PdNi2Co3FeMn in No. 12 by PET-OMat-S (machine-learned potential) -> formation energy per atom 0.00 eV atom⁻¹
BiZnCaSb in No. 139 by PET-OMat-S (machine-learned potential) -> formation energy per atom -0.44 eV atom⁻¹
Al3In4NSb6 in No. 160 by PET-OMat-S (machine-learned potential) -> formation energy per atom 0.04 eV atom⁻¹
Mo3SSe5 in No. 8 by r2SCAN+D3(BJ) -> formation energy per atom -0.80 eV atom⁻¹
TaTiYO6 in No. 163 by rSCAN -> formation energy per atom -3.50 eV atom⁻¹
AgPdSrAsSb in No. 129 by vdW-DF (remark: doubtful: it includes the strain energy of another functional's geometry) -> formation energy per atom -0.50 eV atom⁻¹
BaGeBi2 in No. 63 by r²SCAN -> formation energy per atom -0.38 eV atom⁻¹
ScLa2Te in No. 67 by HSE06 -> formation energy per atom -0.52 eV atom⁻¹